crystal; symmetry; case; functional; average nearest-neighbor outward relaxation at the defect site [angstrom]; maximum displacement of a host atom from its unrelaxed position [angstrom]
YPd3Au4; C2/m; neutral Y-on-Pd antisite (next to 8 Au and 4 Pd), 32-atom cell; r2SCAN; 0.053; 0.114